At the MS2 level, TaVS8 in P422 (on the lattice of TaNbS8) (remark: doubtful) shows a net magnetic moment of 0.14 μB per atom.